{"formula": "zirconium monotelluride", "sg": "#109", "case": "(112) face", "xc": "r2SCAN", "E_surf [J/m²]": 1.09}
{"formula": "P63mc BeO(10-10) on Fm-3m BaF2(110), fit 2", "xc": "r2SCAN+rVV10 with HSE06 band edges", "valence-band offset (BeO minus BaF2) [eV]": 3.39, "conduction-band offset (BeO minus BaF2) [eV]": 4.15}